formula & space group & case & theory & remark & highest optical phonon frequency at Γ [cm^-1] \\
\hline
PbSi$_{8}$C & R3m & - & DFT-PBEsol & without LO-TO splitting & 713 \\
BePb$_{3}$S$_{4}$ & I$\bar{4}$2m & - & DFT-PBEsol & without LO-TO splitting & 430 \\
InAl$_{3}$Ga$_{3}$P$_{4}$Sb$_{3}$ & Cm & - & DFT-HSE06 & without LO-TO splitting & 429 \\
Y$_{2}$PdGe & Amm2 & - & DFT-PBEsol & without LO-TO splitting & 197 \\
In3Ga5Se5S3 & P3m1 & +1.5% biaxial strain in the (0001) plane, other dimensions held & HSE06+D3(BJ) & without LO-TO splitting & 321 \\
La2Co2PbSi & P4mm & on the lattice of La2Co2GeSi & DFT-r2SCAN & without LO-TO splitting & 367 \\
Ga$_{4}$PAsSb$_{2}$ & R3m & at 3 GPa & DFT-r2SCAN & without LO-TO splitting & 369 \\
Y$_{3}$Zn$_{2}$Si & P4/mmm & lattice fixed to that of Y$_{3}$Zn$_{2}$Ga & DFT-r2SCAN & without LO-TO splitting & 245 \\
AgTaO$_{3}$ & R$\bar{3}$ & - & DFT-PBEsol & without LO-TO splitting & 753 \\
InGa$_{3}$Al$_{4}$N$_{8}$ & R3m & - & DFT-PBEsol & without LO-TO splitting & 835 \\
Li$_{2}$LaAlO$_{4}$ & I$\bar{4}$2m & (110) in-plane biaxial strain of +2.4% & r2SCAN+D3(BJ) & without LO-TO splitting & 692 \\
Ru$_{3}$Al & Fm$\bar{3}$m & lattice fixed to that of Fe$_{3}$Al & DFT-HSE06 & without LO-TO splitting & 344 \\